Computed values

DFT (PBEsol) gives orthorhombic Al2Cu2IrPt in Fmm2 a mean density of states in a window of roughly ±0.2 eV centred on EF of 0.503 states/eV per atom. DFT (PBEsol) gives NaSr2Fe2N3 in C2/c (-1.5% uniaxial strain along [100]) (remark: doubtful: the gap is so narrow that the bands may be inverted) an electron effective mass m* of 2.53 m0. HSE06+D3(BJ) gives tetragonal ordered Si0.75Ge0.25O2 in I-42m a computed minimum direct band gap of 6.278 eV. PET-OMat-S (machine-learned potential) gives tetragonal CdPd6Pt in P4/mmm a modulus of rigidity (Hill average) of 42.42 GPa, a VRH Young's modulus of 116.7 GPa, a stiffness matrix element C11 of 184.9 GPa, a stiffness matrix element C12 of 142.4 GPa, a stiffness matrix element C13 of 140.1 GPa and a stiffness matrix element C33 of 188.2 GPa. HSE06 hybrid DFT gives Cs4RbCuSb2 in R-3m a computed minimum direct band gap of 1.529 eV and a mh* (harmonic average over directions) of 0.964 m0. PET-OMat-S+D3(BJ) (machine-learned potential) gives trigonal In6TeSe2S3 in P3m1 (-2% uniaxial strain along [11-20]) a mean atomic volume of 28 Å^3/atom. DFT (PBEsol) predicts that orthorhombic SnZnP14 in Pnma (-3% uniaxial strain along [010]) has a tension-positive uniaxial stress of -5.217 GPa. AM05 gives hexagonal SnGaTi4 in P-6m2 (-0.5% biaxial strain in the (0001) plane) a mean density of states in a window of roughly ±0.2 eV centred on EF of 1.033 states/eV per atom.